Simulation summary

compound, space group, case, functional, remark, result, expt.
AGSe, P-4m2, "Ar_{i}^{×} center, 32-atom cell, from the pure elements", LDA, doubtful: it includes the strain energy of another functional's geometry, formation energy E_f 1.88 eV, -
alpha-quartz SiO2, P3221, "Au substituting for Si, 8.33% Au", HSEsol, -, calculated largest energy gap near the Fermi level 2.805 eV; calculated HOMO-LUMO energy gap ΔEHL 1.081 eV; total magnetization of the cell 1 μB; highest spin moment of any atom 0.291 μB, "undoped SiO2 (quartz, P3121): band gap = 9.0 eV (approximate)"